DFT results

[PBEsol (partly with r2SCAN force constants) + T-matrix] c-BN, substitutional Sb impurity at the B site (Sb_B), q = +1, 1 unpaired spin (remark: not checked against measurements; the defect's scattering is probably a little low; a weak resonance can come from the cell's size; leaves out scattering by the defect's spin or reorientation; from a small supercell, whose images affect the defect strongly): phonon-scattering resonance frequency f_res = 3.6 THz
[DD-RSH-CAM] zircon-type ZrSiO4, interstitial Cu atom (Cu_i) (remark: a lower state may be missing; the carriers may be the host's own; less sure for a partly filled d or f shell; this method missed its lab check): charge-state transition level (3+/2+) referenced to the VBM = 0.80 eV, charge-state transition level (3+/2+) under the CBM = 7.18 eV, charge-state transition level (2+/+) referenced to the VBM = 4.09 eV, charge-state transition level (2+/+) under the CBM = 3.89 eV, charge-state transition level (+/0) referenced to the VBM = 6.66 eV, charge-state transition level (+/0) under the CBM = 1.32 eV
[rev-vdW-DF2 on r2SCAN+rVV10 geometries] amorphous MgSiO3, reaction Si-O + NH3 → Si-NH2 + H-O of one molecule with one Si-O bond, at one 1.56 Å bond picked for a low transition state and for a low product, with the attacked Si bonded to 4 O, and the leaving O to 1 Si and 1 Mg at an angle of 135° to the bond (remark: barely checked against measurements; a learned potential made the glass; other bonds change too; probably about 0.2 eV too low, to judge by coupled cluster on molecules; the search is unsure in glasses with a metal; the attacked bond doesn't fully break; a higher saddle may lie on the way): barrier height ΔE‡ relative to the infinitely separated molecule and glass = 0.42 eV
[HSE06 on r2SCAN geometries] amorphous InGaZnO4 generated with a cooling rate of 3 K/ps, O atom (bonded to 1 In, 2 Ga and 1 Zn; 2.91 Å from the defect) at an O vacancy (charge 0; the missing O was bonded to 2 In, 1 Ga and 1 Zn; nearest metals Ga at 1.5 Å, Zn at 1.8 Å, In at 2.0 Å, In at 2.5 Å and Zn at 3.3 Å) (remark: such values missed their lab check; a learned potential made the glass): ¹⁷O quadrupole coupling C_Q (eQV_zz/h) = 3.25 MHz
[a collision-limit estimate on PBE0-D3(BJ)] gas-phase reaction AlCl2(OH) → AlCl(OH) + Cl (remark: not checked against measurements): log10 k∞ (s⁻¹), upper bound, 200 °C = -35.7, log10 k∞ (s⁻¹), upper bound, 300 °C = -26.5, log10 k∞ (s⁻¹), upper bound, 400 °C = -20.1
[r2SCAN on r2SCAN+rVV10 geometries] (101) surface of α-cristobalite SiO2 with a single-silanol density of 4.9 nm⁻², O atom (bonded to C and Sn; accepting an H bond from O; one of 4 alike) of intact adsorbed Sn(OMe)4, coverage 0.61 × 10¹⁴ cm⁻²: net Bader charge of the oxygen atom in the ground state = -1.20 e, O Bader charge (core-hole state, incl. hole charge) = -0.71 e, Bader electrons gained by the adsorbate upon core-hole creation (overestimates the charge transfer) = 0.12, max–min spread in initial-state O 1s chemical shifts among like atoms = 0.41 eV
[B2GP-PLYP-D3(BJ)//ωB97X-D3(BJ)] gas-phase electron-impact dissociative ionization e + SnBr2 → SnBr⁺ + Br + 2e (remark: not checked against measurements): minimum energy thermochemically required for the reaction at 0 K = 10.41 eV
[B2GP-PLYP-D3(BJ)//ωB97X-D3(BJ)] electron-attachment-induced dissociation of gaseous GaH into Ga⁻ and a neutral hydrogen atom (remark: not checked against measurements; an atom's spin-orbit lowering may be too small): minimum energy thermochemically required for the reaction at 0 K = 2.54 eV
[B2GP-PLYP-D3(BJ)//ωB97X-D3(BJ)] gas-phase dissociation Ga(SiMe3)Cl2 → GaCl2 + SiMe3 (remark: not checked against measurements): 0 K bond dissociation energy = 3.18 eV
[r2SCAN meta-GGA] Σ41 (443)[1-10] symmetric tilt grain boundary in bcc Mo (remark: this method missed its lab check): excess energy of the grain boundary per unit area = 2.132 J/m2, ΔV/A = 0.25 Å
[DFT (PBEsol)] hydroxylated m-ZrO2(-111) with 4.5 bridging OH/nm², band of the antisymmetric Mo-O stretch of O bonded to Mo and Zr (2 modes per cell) at the reacting site after the step O-H* + MoO2Cl2 → O-MoO2Cl* + HCl, in-plane cell area of 1.3 nm² (remark: the product may have lower forms): average interatomic distance in the bonds that stretch = 1.778 Å
[HSE06 (partly with r2SCAN force constants) + T-matrix and Boltzmann transport] 3C-SiC [F-43m], substitutional Gd impurity at the C site (Gd_C), 1×10²⁰ cm⁻³ defects in the +3 charge state, Gd displaced from the lattice site on relaxation, without phonon–carrier scattering (remark: the same calculation in r2SCAN missed its lab check on dopants that give free carriers; the defect's scattering is probably a little low; from a small supercell, whose images affect the defect strongly): ⟨τph-def⁻¹⟩ at 2 THz = 310 ns⁻¹, ⟨τph-def⁻¹⟩ at 3 THz = 91 ns⁻¹, ⟨τph-def⁻¹⟩ at 4 THz = 300 ns⁻¹, ⟨τph-def⁻¹⟩ at 6 THz = 110 ns⁻¹, ⟨τph-def⁻¹⟩ at 8 THz = 230 ns⁻¹, ⟨τph-def⁻¹⟩ at 12 THz = 190 ns⁻¹
[r2SCAN meta-GGA] amorphous In-Ga-Zn-O (In:Ga:Zn = 4:2:3), O atom (bonded to 1 In and 3 Zn; 3.07 Å from the defect) at an O vacancy holding one H (charge -1; as H on metal; the missing O was bonded to 3 In and 1 Zn; nearest metals In at 2.2 Å, In at 2.2 Å, Zn at 2.3 Å, In at 2.3 Å and Ga at 3.2 Å) (remark: such values missed their lab check; a learned potential made the glass; it may ionize in a larger cell; metals trap two of the electrons, and in HSE06 such forms are almost never as stable as charge +1; the sign means little, as η is near 1): ¹⁷O quadrupole coupling C_Q (eQV_zz/h) = 3.10 MHz, asymmetry parameter η of the electric field gradient tensor = 0.96
[harmonic transition-state theory on optB88-vdW//rev-vdW-DF2] reaction Al(EtCp)I2* → Al(EtCp)I* + I* on Al/Co-terminated CoAl(110) (remark: the same calculation in rev-vdW-DF2 missed its lab check on barriers; the barrier may be far too high, as the path may not begin at the reactant's lowest pose): log10(k_rev/s⁻¹) at 300 °C, per site at unit coverages = 5.7, log10 of the reactive sticking coefficient at 300 °C = 0.0
[scalar-relativistic r2SCAN] free pair of neutral vanadium and tungsten atoms, lowest electronic state found, classical scattering, repulsive part of the potential, V projectile on a stationary W target, lab-frame energy (remark: not checked against measurements): nuclear stopping cross-section εn at an incident energy of 128 eV = 166 eV Å², nuclear stopping cross-section εn at an incident energy of 383 eV = 332 eV Å², nuclear stopping cross-section εn at an incident energy of 1277 eV = 648 eV Å², nuclear stopping cross-section εn at an incident energy of 3831 eV = 1060 eV Å²
[r2SCAN-D4//ωB97X-D3(BJ)] an intermediate of the gas-phase ligand exchange Pt(acac)2 + Si2H6 → PtH(acac) + CH3C(O)CHC(CH3)OSiH2SiH3, singlet, whose only reacting bonds are the old Pt-O and the new Pt-H; acac: acetylacetonate (remark: not checked against measurements): H − H(separated reactants) at 298 K = -64.7 kJ mol⁻¹
[ωB97M-V/C-PCM//B3LYP-D4] Si–N bond cleavage in the silicon oxynitride cluster model Si(OSiH3)(NH2)2-NHSiH3 by F⁻ in aqueous solution, 3 extra explicit H2O, [etchant] = 1 M, associative pathway (remark: this method missed its lab check; ωB97M-V's Si-N barriers are far below those from measured etch rates): ΔG‡ at 25 °C (maximum rise in G from the reactants or any prior minimum) = 78.7 kJ mol⁻¹, log₁₀(k_TST/s⁻¹) per bond (25 °C, [etchant] = 1 M) = -1.0
[rev-vdW-DF2] AlMe3 adsorbed on Ru(0001), with a full layer of H in fcc hollows, adsorbed without dissociation, 0.99/nm² (remark: not checked against measurements; counts from the monomer, though the vapour can be largely dimers): E_ads (negative for stable adsorption) = -0.50 eV
[HSE06 on r2SCAN geometries] Ge [Fd-3m], Si on Ge's site at the 90° Shockley partial, Burgers vector 1/6⟨112⟩, line along ⟨110⟩, glide plane (111), core structure: glide set, with the double-period reconstruction, one defect per 16.1 Å of line (remark: not checked against measurements; an electronic state is unsure): stable q (core site, EF − EV = Eg/2) = 0.00 e, most stable charge state in the bulk with the Fermi level at mid-gap = 0.00 e
[transition-state theory on ωB97M-V//r2SCAN+rVV10] amorphous Si3N4 with 4.3 NH2 and 4.3 NH per nm², reaction N-H* + Ru(EtCp)(dmpd) → N-Ru(dmpd)* + EtCpH (Ru(EtCp)(dmpd) = (2,4-dimethylpentadienyl)(ethylcyclopentadienyl)ruthenium) at a full inhibitor layer of acetic acid (bound by AcOH + NH2* → C2H3O2* + NH3; 4.3 per nm²), 1.16 nm² cell, gas at 10 Pa (remark: not checked against measurements; a spectator ligand has slipped on or left its metal; its edge-sharing tetrahedra may be unusually reactive; one patch of a glass that a learned potential made; the slab has a lower form; with estimated vibrations): common logarithm of the net per-site reaction rate in s⁻¹ at 150 °C, competition from other reactions ignored = -34.8, common logarithm of the net per-site reaction rate in s⁻¹ at 250 °C, competition from other reactions ignored = -28.6, common logarithm of the net per-site reaction rate in s⁻¹ at 350 °C, competition from other reactions ignored = -24.3
[LDA + Kubo-Greenwood on PBEsol geometries] AlRh [Pm-3m], aluminum atoms randomly occupying rhodium lattice sites, mean over directions with stationary atoms, defect-to-lattice-site ratio 2.8:100, or 6% of the rhodium positions (remark: not checked against measurements): ρ_res = 49.2 uOhm cm, specific residual resistivity of the defects ρ0/c = 17 μΩ cm per % of sites
[HSE06 hybrid DFT] zinc-blende InAs [F-43m], interstitial Mg (remark: a further charge may be stable; a lower state may be missing; this method missed its lab check): max. stable charge state q = 2 e, lowest stable charge state = 0.00 e
[rev-vdW-DF2//r2SCAN+rVV10] EtI adsorbed on Si(100)-(2×1), with one Cl on each dimer atom, adsorbed without dissociation, 0.85/nm² (remark: not checked against measurements): E_ads (negative for stable adsorption) = -0.26 eV
[HSE06 hybrid DFT] monoclinic HfO2 [P21/c], Ni on Hf's site, net spin 2 μB at charge -2 and 1 μB at charge -3 (remark: such energies were too low in their lab check): E_abs for electron photoemission to the conduction band from q = -3 (vertical) = 1.95 eV
[RPBE//PBE0-D3(BJ)] the gas-phase reaction Co(Me-amd)2 → CoH(Me-amd) + CH3NC(CH3)NCH2, Me-amd: N,N'-dimethylacetamidinate (remark: not checked against measurements; a ground state's spin is unsure): reaction enthalpy ΔrH at T = 298 K = 212.2 kJ mol⁻¹
[r2SCAN meta-GGA] the Σ17 (334)[1-10] symmetric tilt grain boundary in rock-salt MgO: shortest Mg-Mg distance = 2.57 Å, closest Mg-O distance = 1.96 Å, shortest O-O distance = 2.59 Å
[DD-r2SCAN] wurtzite ZnO, substitutional Mo impurity at the Zn site (Mo_Zn), most favourable atomic arrangement for each defect charge (remark: not checked against measurements): lowest principal value of the force dipole tensor at defect charge q = +3, Fermi level at the top of the valence band (positive when it dilates the crystal) = 11.8 eV, P2 (principal elastic dipole components ordered P1 ≤ P2 ≤ P3, positive = expansive), q = +3, EF = E_VBM = 19.3 eV, P1 in the +3 charge state for EF = Ev (elastic dipole principal values ordered P1 ≥ P2 ≥ P3, positive for dilatation of the crystal) = 19.7 eV
[HSE06+rVV10 on r2SCAN+rVV10 geometries] single Ti atom on freestanding 1H-WS2 monolayer with one S vacancy in the top S layer, at its adsorption site for approach from above, sheet supercell of 80 atoms: highest occupied eigenvalue aligned to the electrostatic vacuum potential on the atom's side = -5.70 eV, lowest unoccupied eigenvalue aligned to the electrostatic vacuum potential on the atom's side = -3.55 eV
[PBE0-D3(BJ)/SMD//B3LYP-D4] aqueous oxidation of the Si-Si bond of Si(OH)3-SiH3 (a cluster model of silicon) by H2O2 with H3O⁺, 1 mol dm⁻³ preassociated etchant, 3 further water molecules treated explicitly, oxidation in more than one elementary step (remark: this method missed its lab check): ΔG‡ at 25 °C (maximum rise in G from the reactants or any prior minimum) = 77.7 kJ mol⁻¹, log10 of the pseudo-first-order Eyring rate constant per bond in s⁻¹ at 25 °C and 1 mol/L preassociated etchant = -0.8
[ωB97M-V//ωB97X-D3(BJ)] reaction HfCl3(NCO)(g) + e⁻ → HfCl3(g) + NCO⁺(g) + 2e⁻ (remark: not checked against measurements): minimum energy thermochemically required for the reaction at 0 K = 17.09 eV
[ωB97M-V/C-PCM//B3LYP-D4] water-induced Si–Si bond scission in the Si(SiH3)(OH)F-SiH3 cluster model of silicon in aqueous solution, model with 3 extra explicit waters, reacting associatively in pure water (remark: this method missed its lab check; the change with temperature is unreliable): lg(k/s⁻¹) per bond from Eyring theory in pure H2O at 80 °C = -1.9, lg(k/s⁻¹) per bond from Eyring theory in pure H2O at 160 °C = -0.7
[ωB97X-D3(BJ)] the reactant complex of the gas-phase silylation RuF5 + Si2H6 → Ru(SiH3)F4 + SiH3F, quartet: ΔS(298 K, 1 bar) relative to separated reactants = -151.8 J/(mol K), length of the extra ruthenium-hydrogen bond connecting the two reaction partners = 1.81 Å, Ru-H Mayer bond order (extra bond between the reactants) = 0.37, q_Hirshfeld (first reactant fragment) = -0.19 e, excess of spin-up over spin-down electrons on the first reactant's atoms = 3.01